First-principles data

Task: estimate the harmonic transition-state theory on optB88-vdW//rev-vdW-DF2 result for the elementary step SiH(CH3)3* → SiH(CH3)2* + CH3* on Mo(110) at an Br precoverage of 5.3 nm⁻² (1.12 nm² surface supercell) (remark: the same calculation in rev-vdW-DF2 missed its lab check on clean surfaces' barriers; the layer rearranges into a higher form than its reference, and a lower one may exist; any barrier to entering the layer is left out; only an estimate, as no saddle converged; may be too fast, as any rise to the separated fragments isn't counted).
Answer: log10 of the reactive sticking coefficient at 300 °C, neglecting site blocking by the layer -8.1

Q: What does harmonic transition-state theory on r2SCAN+rVV10//rev-vdW-DF2 give for the reaction Ir(C2H4)2(acac)* → Ir(CH3C(O)CC(CH3)O)(C2H4)2* + H* on Ir(111) precovered with 2.5 acac per nm² (1.61 nm² cell, acac: acetylacetonate) (remark: the same calculation in rev-vdW-DF2 missed its lab check on clean surfaces' barriers; the barrier may be far too high, as the path may not begin at the reactant's lowest pose; any barrier to entering the layer is left out; may be too fast, as any rise to the separated fragments isn't counted)?
A: The log10 of the reactive sticking coefficient at 300 °C, neglecting site blocking by the layer is -5.0.

Q: What does harmonic transition-state theory on r2SCAN+rVV10//rev-vdW-DF2 give for the elementary step RuOF4* → RuOF3* + F* on C2H5-covered Ru(0001) with 4.9 preadsorbed C2H5 per nm² (1.02 nm² surface supercell) (remark: the same calculation in rev-vdW-DF2 missed its lab check on clean surfaces' barriers; the layer has a lower arrangement that the search missed; the layer rearranges into a higher form than its reference, and a lower one may exist; the search may have missed a lower arrangement of the layer; the barrier may be far too high, as the top wasn't joined to the reactant; any barrier to entering the layer is left out; no saddle, as the path falls straight to the products; may be too fast, as any rise to the separated fragments isn't counted)?
A: The log10 of the reactive sticking coefficient at 300 °C, neglecting site blocking by the layer is 0.0.

Task: estimate the harmonic transition-state theory on RPBE//rev-vdW-DF2 result for the elementary step RhH(PF3)4* → Rh(PF3)4* + H* on PF3-covered Rh(111) with 1.9 preadsorbed PF3 per nm² (1.57 nm² surface supercell) (remark: may be too fast, as any rise to the separated fragments isn't counted).
Answer: log10 of the reactive sticking coefficient at 300 °C, neglecting site blocking by the layer -17.9

Task: estimate the harmonic transition-state theory on rev-vdW-DF2 result for the reaction Al(CH3)2(Cp)* → Al(CH3)(Cp)* + CH3* on Al-terminated NiAl(100) (remark: this method missed its lab check on barriers).
Answer: log10 of the fraction of gas-phase collisions with the surface that lead to reaction at 300 °C 0.0

Task: estimate the harmonic transition-state theory on rev-vdW-DF2 result for SiH2Cl2(a) → SiHCl2(a) + H(a) on Si-terminated TaSi2(10-12) predosed to a coverage of 17.7 Ta atoms/nm² (1.53 nm² surface supercell) (remark: this method missed its lab check on clean surfaces' barriers; the layer has a lower arrangement that the search missed; the barrier may be far too high, as the path may not begin at the reactant's lowest pose; the saddle is mainly another motion than the bond's breaking; further bonds break past the saddle).
Answer: log10 of the fraction of gas-phase collisions with the surface that lead to reaction at 300 °C 0.0